Simulation summary

[LDA] (001)-oriented CaLaAgSe3 surface [No. 11], 17.9 Å film: IP = 5.24 eV
[SOGGA] W2RuNi [No. 123], substitutional Pd impurity at the Ni site (Pd(Ni)), 1 in 8: DOS near EF (about ±0.4 eV) = 0.594 states/eV per atom
[optPBE-vdW] RaThN2 [No. 194], neutral interstitial Ar (Ar(i)), 32-atom cell, from the pure elements (remark: doubtful: it includes the strain energy of another functional's geometry): defect formation energy = 6.11 eV
[r2SCAN] Sr2P [R-3m], (11-20) surface, 6.7 Å film: average distance from each atom to its closest neighbor = 2.901 Å, distance between the top and bottom atomic planes of the slab = 4.359 Å, separation of the closest pair of atoms = 2.859 Å